crystal & space group & case & theory & remark & vacuum work function [eV] \\
\hline
tetragonal Gd2AgZn & #123 & (110) surface, 10.1 Å thick & r²SCAN & - & 3.27 \\
trigonal Co2NiGa3 & #164 & (10-10) surface, 3.5 Å thick & GGA-PBEsol & - & 4.43 \\
FeCo3Ge & Cmcm & (110) surface, 7.6 Å film & HSE03 & doubtful & 4.28 \\
tetragonal TiTaCu & #129 & (100) surface, 6.4 Å thick & optB88-vdW & - & 3.79 \\
tetragonal Hf2TiRh3 & #123 & (101) surface, 8.8 Å thick & MS0 & - & 3.94 \\
Bi2Sb2STe5 & - & V_Bi[0] center (next to 2 S and 4 Te) in a sheet, 20 atoms per supercell & r²SCAN & doubtful: the cell, or its vacuum, may be too small for this result & 5.30 \\
CaZnAsCl & - & Se_Cl center in a sheet, 1 out of 8 & HSE & doubtful & 5.39 \\
trigonal PdPtSb2 & #164 & (10-10) surface, 10.7 Å thick & r²SCAN & - & 4.65 \\